Within TASK on r²SCAN+rVV10 geometries, a zero-bias MIM junction of FE ZrO<sub>2</sub>(001) (Pca2_1) with W(110) on both sides (8 cation planes thick, bcc W strained to fit the film, abrupt single-domain model, polarization counted from cubic fluorite, with 1/2 O removed and 1/2 N added for each outermost cation at its top interface, polarized toward the top interface) (remark: the same calculation in HSE06 missed its lab check) is found to have an electron Schottky barrier height with polarization pointing away from the interface of 1.84 eV, an E<sub>C</sub> − E<sub>F</sub> at the interface that the polarisation points towards of 1.63 eV, a Φ<sub>p</sub> (P pointing away from the interface) of 3.29 eV and a hole Schottky barrier height with polarization pointing toward the interface of 3.50 eV. Within HSE06 band edges on the r²SCAN+rVV10 line-up, a zero-bias MIM junction of FE ZrO<sub>2</sub>(001) (Pca2_1) with Re(0001) on both sides (8 cation planes thick, hcp Re strained to fit the film, abrupt single-domain model, polarization counted from cubic fluorite) (remark: this method missed its lab check; the electrode is strained by up to 6.0%) is found to have an electron Schottky barrier height with polarization pointing away from the interface of 1.81 eV, an E<sub>C</sub> − E<sub>F</sub> at the interface that the polarisation points towards of 2.71 eV, a Φ<sub>p</sub> (P pointing away from the interface) of 3.76 eV and a hole Schottky barrier height with polarization pointing toward the interface of 2.87 eV. Within TASK on r²SCAN+rVV10 geometries, a shorted capacitor of polar (Pca21) ZrO2 (111) between Ru(0001) electrodes (6 cation planes thick, hcp Ru strained to fit the film, abrupt single-domain model, polarization counted from cubic fluorite, with 1/2 O added and 1/2 H added for each outermost cation at its top interface, polarized toward the top interface) (remark: the same calculation in HSE06 missed its lab check) is found to have an electron Schottky barrier height with polarization pointing away from the interface of 2.04 eV, an E<sub>C</sub> − E<sub>F</sub> at the interface that the polarisation points towards of 2.74 eV, a Φ<sub>p</sub> (P pointing away from the interface) of 3.07 eV and a hole Schottky barrier height with polarization pointing toward the interface of 2.38 eV. Within PBEsol on r²SCAN+rVV10 geometries, a shorted MIM capacitor with a wurtzite AlN(0001) dielectric and Pt(111) electrodes (8 cation planes thick, fcc Pt strained to fit the film, single domain, with 1/3 F added for each outermost cation at its top interface, polarized toward the top interface) (remark: the same calculation in HSE06 missed its lab check; an electrode reconstructed) is found to have an electron Schottky barrier height with polarization pointing away from the interface of 2.94 eV, an E<sub>C</sub> − E<sub>F</sub> at the interface that the polarisation points towards of 2.42 eV, a Φ<sub>p</sub> (P pointing away from the interface) of 1.26 eV and a hole Schottky barrier height with polarization pointing toward the interface of 1.78 eV. a zero-bias MIM junction of FE Hf<sub>0.5</sub>Zr<sub>0.5</sub>O<sub>2</sub>(001) (Pca2_1) with Mo(110) on both sides (8 cation planes thick, ordered alloy, bcc Mo strained to fit the film, abrupt single-domain model, polarization counted from cubic fluorite, with Sc in place of all the outermost cations and 1/2 O removed for each outermost cation at its top interface, polarized away from the top interface) was studied in TASK on r²SCAN+rVV10 geometries (remark: the same calculation in HSE06 missed its lab check), where its electron Schottky barrier height with polarization pointing away from the interface equals 2.89 eV, its E<sub>C</sub> − E<sub>F</sub> at the interface that the polarisation points towards equals 1.81 eV, its Φ<sub>p</sub> (P pointing away from the interface) equals 2.42 eV and its hole Schottky barrier height with polarization pointing toward the interface equals 3.50 eV. a shorted capacitor of tetragonal (P4mm) PbZr0.5Ti0.5O3 (001) between TiC(001) electrodes (17 cation planes thick, ending in (Zr,Ti)O2, ordered alloy, rock-salt TiC strained to fit the film, abrupt single-domain model) was studied in LDA on r²SCAN+rVV10 geometries (remark: the same calculation in HSE06 missed its lab check; the electrode is strained by up to 7.7%; carriers spilled into the film in r2SCAN+rVV10, so barriers and fields reflect a pinned band edge, not the interface), where its electron Schottky barrier height with polarization pointing away from the interface equals 0.84 eV, its E<sub>C</sub> − E<sub>F</sub> at the interface that the polarisation points towards equals -0.21 eV, its Φ<sub>p</sub> (P pointing away from the interface) equals 1.52 eV and its hole Schottky barrier height with polarization pointing toward the interface equals 2.57 eV. a wurtzite-type Al<sub>0.67</sub>Sc<sub>0.33</sub>N(0001) capacitor with Ti-terminated TiN(111) electrodes at zero bias (8 cation planes thick, ordered alloy with zigzag chains of the rarer cation, rock-salt TiN strained to fit the film, single domain, with 1/3 O added for each outermost cation at its top interface, polarized toward the top interface) was studied in TASK on r²SCAN+rVV10 geometries (remark: the same calculation in HSE06 missed its lab check; the electrode is strained by up to 5.6%), where its electron Schottky barrier height with polarization pointing away from the interface equals 0.90 eV, its E<sub>C</sub> − E<sub>F</sub> at the interface that the polarisation points towards equals 1.92 eV, its Φ<sub>p</sub> (P pointing away from the interface) equals 3.10 eV and its hole Schottky barrier height with polarization pointing toward the interface equals 2.09 eV. Within TASK on r²SCAN+rVV10 geometries, a ferroelectric o-phase (Pca21) ZrO<sub>2</sub> (001) layer between two grounded Ti-terminated TiN (111) contacts (8 cation planes thick, rock-salt TiN strained to fit the film, abrupt single-domain model, polarization counted from cubic fluorite, with 1/2 O removed for each outermost cation at its top interface, polarized toward the top interface) (remark: the same calculation in HSE06 missed its lab check; a band edge is near the Fermi level in r2SCAN+rVV10, so carriers may spill into the film; electrons in the film probably pin an interface's barrier) is found to have an electron Schottky barrier height with polarization pointing away from the interface of 1.02 eV, an E<sub>C</sub> − E<sub>F</sub> at the interface that the polarisation points towards of 0.10 eV, a Φ<sub>p</sub> (P pointing away from the interface) of 4.12 eV and a hole Schottky barrier height with polarization pointing toward the interface of 5.03 eV. Within PBEsol with a finer k-mesh on r²SCAN+rVV10 geometries, a shorted capacitor of polar (Pca21) Hf0.5Zr0.5O2 (111) between Ir(111) electrodes (6 cation planes thick, ordered alloy, fcc Ir strained to fit the film, abrupt single-domain model, polarization counted from cubic fluorite, with 1/2 O added for each outermost cation at its top interface, polarized toward the top interface) (remark: the same calculation in HSE06 missed its lab check) is found to have an electron Schottky barrier height with polarization pointing away from the interface of 1.89 eV, an E<sub>C</sub> − E<sub>F</sub> at the interface that the polarisation points towards of 2.28 eV, a Φ<sub>p</sub> (P pointing away from the interface) of 2.15 eV and a hole Schottky barrier height with polarization pointing toward the interface of 1.76 eV. Within spin-polarized r²SCAN+rVV10 on geometries relaxed without spin, a shorted capacitor of polar (Pca21) Hf0.5Zr0.5O2 (001) on Ti-ended TiN(111) and under Au(111) (8 cation planes thick, ordered alloy, rock-salt TiN and fcc Au strained to fit the film, abrupt single-domain model, polarization counted from cubic fluorite, polarized away from the top interface) (remark: the same calculation in HSE06 missed its lab check; the film became distorted at an interface) is found to have an electron Schottky barrier height with polarization pointing away from the interface of 2.34 eV, an E<sub>C</sub> − E<sub>F</sub> at the interface that the polarisation points towards of 0.38 eV, a Φ<sub>p</sub> (P pointing away from the interface) of 2.29 eV and a hole Schottky barrier height with polarization pointing toward the interface of 4.24 eV. Within TASK on r²SCAN+rVV10 geometries, a ferroelectric o-phase (Pca21) Hf<sub>0.5</sub>Zr<sub>0.5</sub>O<sub>2</sub> (001) layer between two grounded Ti-terminated TiN (111) contacts (8 cation planes thick, ordered alloy, rock-salt TiN strained to fit the film, abrupt single-domain model, polarization counted from cubic fluorite, with Sc in place of all the outermost cations and 1/2 O removed for each outermost cation at its top interface, polarized away from the top interface) (remark: the same calculation in HSE06 missed its lab check; the film became distorted at an interface) is found to have an electron Schottky barrier height with polarization pointing away from the interface of 2.21 eV, an E<sub>C</sub> − E<sub>F</sub> at the interface that the polarisation points towards of 0.56 eV, a Φ<sub>p</sub> (P pointing away from the interface) of 3.11 eV and a hole Schottky barrier height with polarization pointing toward the interface of 4.76 eV. Within PBEsol with a finer k-mesh on r²SCAN+rVV10 geometries, a shorted MIM capacitor with a wurtzite Al<sub>0.67</sub>Sc<sub>0.33</sub>N(0001) dielectric and Mo(110) electrodes (8 cation planes thick, ordered alloy with zigzag chains of the rarer cation, bcc Mo strained to fit the film, single domain, with 1/3 F added for each outermost cation at its top interface, polarized toward the top interface) (remark: the same calculation in HSE06 missed its lab check) is found to have an electron Schottky barrier height with polarization pointing away from the interface of 0.78 eV, an E<sub>C</sub> − E<sub>F</sub> at the interface that the polarisation points towards of 1.11 eV, a Φ<sub>p</sub> (P pointing away from the interface) of 2.05 eV and a hole Schottky barrier height with polarization pointing toward the interface of 1.73 eV. wurtzite Zn<sub>0.67</sub>Mg<sub>0.33</sub>O(0001) sandwiched between short-circuited Ti(0001) electrodes (8 cation planes thick, ordered alloy with zigzag chains of the rarer cation, hcp Ti strained to fit the film, single domain) was studied in PBEsol on r²SCAN+rVV10 geometries (remark: the same calculation in HSE06 missed its lab check; an electrode reconstructed; an interface reacted; a band edge is near the Fermi level in r2SCAN+rVV10, so carriers may spill into the film), where its electron Schottky barrier height with polarization pointing away from the interface equals -0.62 eV, its E<sub>C</sub> − E<sub>F</sub> at the interface that the polarisation points towards equals -0.42 eV, its Φ<sub>p</sub> (P pointing away from the interface) equals 2.23 eV and its hole Schottky barrier height with polarization pointing toward the interface equals 2.03 eV. Within r²SCAN+rVV10, a tetragonal BaTiO<sub>3</sub>(001) thin film (space group P4mm) with platinum (001) top and bottom electrodes shorted together (17 cation planes thick, ending in TiO2, fcc Pt strained to fit the film, abrupt single-domain model, with Sn in place of all the outermost cations at its top interface, polarized toward the top interface, reached by spontaneous reversal from the opposite polarity) (remark: the same calculation in HSE06 missed its lab check) is found to have an electron Schottky barrier height with polarization pointing away from the interface of 0.47 eV, an E<sub>C</sub> − E<sub>F</sub> at the interface that the polarisation points towards of 1.59 eV, a Φ<sub>p</sub> (P pointing away from the interface) of 1.77 eV and a hole Schottky barrier height with polarization pointing toward the interface of 0.66 eV. Within PBEsol with a finer k-mesh on r²SCAN+rVV10 geometries, a shorted MIM capacitor with a wurtzite Al<sub>0.67</sub>Sc<sub>0.33</sub>N(0001) dielectric and Pd(110) electrodes (8 cation planes thick, ordered alloy with zigzag chains of the rarer cation, fcc Pd strained to fit the film, abrupt single-domain model) (remark: the same calculation in HSE06 missed its lab check; the electrode is strained by up to 5.6%; an electrode reconstructed) is found to have an electron Schottky barrier height with polarization pointing away from the interface of 1.85 eV, an E<sub>C</sub> − E<sub>F</sub> at the interface that the polarisation points towards of 1.15 eV, a Φ<sub>p</sub> (P pointing away from the interface) of 0.70 eV and a hole Schottky barrier height with polarization pointing toward the interface of 1.40 eV. a wurtzite-type AlN(0001) capacitor with Ti-terminated TiN(111) electrodes at zero bias (8 cation planes thick, rock-salt TiN strained to fit the film, abrupt single-domain model, with 1/3 N removed for each outermost cation at its top interface, polarized toward the top interface) was studied in HSE06 band edges on the r²SCAN+rVV10 line-up (remark: this method missed its lab check; sensitive to spin), where its electron Schottky barrier height with polarization pointing away from the interface equals 2.21 eV, its E<sub>C</sub> − E<sub>F</sub> at the interface that the polarisation points towards equals 2.00 eV, its Φ<sub>p</sub> (P pointing away from the interface) equals 3.46 eV and its hole Schottky barrier height with polarization pointing toward the interface equals 3.67 eV. a shorted capacitor of polar (Pca21) Hf0.5Zr0.5O2 (001) between Ti-ended TiC(111) electrodes (8 cation planes thick, ordered alloy, rock-salt TiC strained to fit the film, abrupt single-domain model, polarization counted from cubic fluorite) was studied in RPBE on r²SCAN+rVV10 geometries (remark: the same calculation in HSE06 missed its lab check; the film became distorted at an interface), where its electron Schottky barrier height with polarization pointing away from the interface equals 0.73 eV and its E<sub>C</sub> − E<sub>F</sub> at the interface that the polarisation points towards equals 0.29 eV. Within TASK on r²SCAN+rVV10 geometries, a short-circuited metal/insulator/metal stack of monoclinic P21/c Hf<sub>0.5</sub>Zr<sub>0.5</sub>O<sub>2</sub>(001) with O-terminated IrO<sub>2</sub>(100) contacts on both sides (8 cation planes thick, ordered alloy, clamped to the polar phase's lattice, twofold axis a along the polar phase's long axis, rutile IrO2 strained to fit the film, abrupt single-domain model) (remark: the same calculation in HSE06 missed its lab check) is found to have a two-interface average electron barrier Φ<sub>e</sub> of 3.06 eV and a Φ<sub>Bp</sub> (mean of top and bottom interfaces) of 2.08 eV. Within LDA on r²SCAN+rVV10 geometries, a zero-bias MIM junction of FE HfO<sub>2</sub>(111) (Pca2_1) with Ru(0001) on both sides (6 cation planes thick, hcp Ru strained to fit the film, abrupt single-domain model, polarization counted from cubic fluorite, with 1/2 O removed and 1/2 N added for each outermost cation at its top interface, polarized toward the top interface) (remark: the same calculation in HSE06 missed its lab check) is found to have an electron Schottky barrier height with polarization pointing away from the interface of 1.68 eV, an E<sub>C</sub> − E<sub>F</sub> at the interface that the polarisation points towards of 1.58 eV, a Φ<sub>p</sub> (P pointing away from the interface) of 2.59 eV and a hole Schottky barrier height with polarization pointing toward the interface of 2.69 eV. Within LDA on r²SCAN+rVV10 geometries, a shorted capacitor of tetragonal (P4mm) PbTiO3 (001) between Ru(0001) electrodes (11 cation planes thick, ending in TiO2, hcp Ru strained to fit the film, abrupt single-domain model) (remark: the same calculation in HSE06 missed its lab check; a band edge is near the Fermi level in r2SCAN+rVV10, so carriers may spill into the film; electrons in the film probably pin an interface's barrier) is found to have an electron Schottky barrier height with polarization pointing away from the interface of 0.13 eV, an E<sub>C</sub> − E<sub>F</sub> at the interface that the polarisation points towards of 0.01 eV, a Φ<sub>p</sub> (P pointing away from the interface) of 1.50 eV and a hole Schottky barrier height with polarization pointing toward the interface of 1.62 eV. a shorted capacitor of wurtzite Al0.67Sc0.33N (0001) between Ru(0001) electrodes (10 cation planes thick, ordered alloy with zigzag chains of the rarer cation, hcp Ru strained to fit the film, abrupt single-domain model) was studied in TASK on r²SCAN+rVV10 geometries (remark: the same calculation in HSE06 missed its lab check), where its electron Schottky barrier height with polarization pointing away from the interface equals 1.83 eV, its E<sub>C</sub> − E<sub>F</sub> at the interface that the polarisation points towards equals 2.15 eV, its Φ<sub>p</sub> (P pointing away from the interface) equals 2.15 eV and its hole Schottky barrier height with polarization pointing toward the interface equals 1.82 eV. a shorted capacitor of polar (Pca21) Hf0.5Zr0.5O2 (001) on Ti-ended TiN(111) and under Mo(110) (8 cation planes thick, ordered alloy, rock-salt TiN and bcc Mo strained to fit the film, abrupt single-domain model, polarization counted from cubic fluorite, polarized away from the top interface) was studied in spin-polarized r²SCAN+rVV10 on geometries relaxed without spin (remark: the same calculation in HSE06 missed its lab check; the film became distorted at an interface), where its electron Schottky barrier height with polarization pointing away from the interface equals 1.47 eV, its E<sub>C</sub> − E<sub>F</sub> at the interface that the polarisation points towards equals 0.38 eV, its Φ<sub>p</sub> (P pointing away from the interface) equals 3.09 eV and its hole Schottky barrier height with polarization pointing toward the interface equals 4.18 eV. a shorted capacitor of wurtzite Al0.86B0.14N (0001) between Ta(111) electrodes (8 cation planes thick, ordered alloy with zigzag chains of the rarer cation, bcc Ta strained to fit the film, single domain) was studied in r²SCAN+rVV10 (remark: the same calculation in HSE06 missed its lab check; an electrode reconstructed; an interface reacted), where its electron Schottky barrier height with polarization pointing away from the interface equals 2.29 eV, its E<sub>C</sub> − E<sub>F</sub> at the interface that the polarisation points towards equals 1.92 eV, its Φ<sub>p</sub> (P pointing away from the interface) equals 2.80 eV and its hole Schottky barrier height with polarization pointing toward the interface equals 3.17 eV. Within r²SCAN+rVV10, a zero-bias MIM junction of FE Hf<sub>0.5</sub>Zr<sub>0.5</sub>O<sub>2</sub>(001) (Pca2_1) with Au(110) on both sides (8 cation planes thick, ordered alloy, fcc Au strained to fit the film, abrupt single-domain model, polarization counted from cubic fluorite) (remark: the same calculation in HSE06 missed its lab check; the electrode is strained by up to 6.0%; an electrode reconstructed) is found to have an electron Schottky barrier height with polarization pointing away from the interface of 3.01 eV, an E<sub>C</sub> − E<sub>F</sub> at the interface that the polarisation points towards of 3.10 eV, a Φ<sub>p</sub> (P pointing away from the interface) of 1.67 eV and a hole Schottky barrier height with polarization pointing toward the interface of 1.58 eV.